First-principles data

single Cd adatom on a free-standing pristine 1T-HfS2 monolayer, adatom at its adsorption site, supercell with 48 sheet atoms by HSE06+rVV10 on r2SCAN+rVV10 geometries => highest filled level relative to the vacuum (on the atom's side) -5.72 eV, lowest empty level relative to the vacuum (on the atom's side) -4.88 eV
one Ca atom on substrate-free monolayer 1H-WS2 with a W-centred vacancy complex that includes all six S neighbours, three from each face, adatom at its adsorption site, supercell with 74 sheet atoms by HSE06+rVV10 on r2SCAN+rVV10 geometries => highest filled level relative to the vacuum (on the atom's side) -5.61 eV, lowest empty level relative to the vacuum (on the atom's side) -4.95 eV